With MACE-MPA-0 (machine-learned potential), we obtain for Zn3GaAlS6 (space group R3m) an elastic modulus C$_{44}$ of 23.64 GPa, a Poisson's ratio (Voigt–Reuss–Hill average) of 0.321, a longitudinal acoustic velocity (polycrystalline average) of 5.386 km s⁻¹, a transverse sound velocity v$_t$ of the polycrystalline aggregate of 2.766 km s⁻¹ and a Debye temperature from elastic wave velocities of 339.4 K.

With PET-OMat-S (machine-learned potential), we obtain for tetragonal YCo$_2$NiB (space group P4/mmm) an elastic modulus C$_{44}$ of 35.81 GPa, a Poisson's ratio (Voigt–Reuss–Hill average) of 0.318, a longitudinal acoustic velocity (polycrystalline average) of 5.756 km s⁻¹, a transverse sound velocity v$_t$ of the polycrystalline aggregate of 2.975 km s⁻¹ and a Debye temperature from elastic wave velocities of 427.8 K.

With PET-OMAD-S (machine-learned potential), we obtain for tetragonal HfVTi$_2$N$_4$ (space group I4/mmm) (remark: not the ground state) an elastic modulus C$_{44}$ of 107.8 GPa, a Poisson's ratio (Voigt–Reuss–Hill average) of 0.263, a longitudinal acoustic velocity (polycrystalline average) of 7.503 km s⁻¹, a transverse sound velocity v$_t$ of the polycrystalline aggregate of 4.255 km s⁻¹ and a Debye temperature from elastic wave velocities of 661.1 K.

With PBEsol, we obtain for rhombohedral Be$_2$Hg$_5$Te$_7$ (space group R3m) an elastic modulus C$_{44}$ of 15.27 GPa, a Poisson's ratio (Voigt–Reuss–Hill average) of 0.341, a longitudinal acoustic velocity (polycrystalline average) of 3.006 km s⁻¹, a transverse sound velocity v$_t$ of the polycrystalline aggregate of 1.478 km s⁻¹ and a Debye temperature from elastic wave velocities of 157.4 K.